DFT results

- Ge1 Nb1 Rh1 (Pnma): r²SCAN ρ 9.66 g/cm3, decomposition energy ΔEd (compound minus competing phases) -109 meV atom⁻¹, cohesive energy 5.92 eV atom⁻¹, D(EF) 0.20 per eV per atom
- NaSb2Te4 (R-3m): r²SCAN+rVV10 ρ 5.82 g/cm3, decomposition energy ΔEd (compound minus competing phases) 36 meV atom⁻¹, cohesive energy 2.71 eV atom⁻¹, D(EF) 0.38 per eV per atom
- Gd5 O12 Y3 (I2_12_12_1): Boltzmann equation in the hybrid HSE06 κC/(κP + κC) at room temperature (phonon BTE, HSE06) 6.23 %, mean frequency-normalised phonon linewidth at room temperature from HSE06 Boltzmann transport 1.62 %
- PaPdGa5 (P4/mmm): the Boltzmann equation for a metal (r²SCAN, scaled by Ziman's formula, with PBEsol's spin-orbit correction) ρph(77 K) from Ziman's formula (r2SCAN, with any SOC correction) 3.73 micro-ohm cm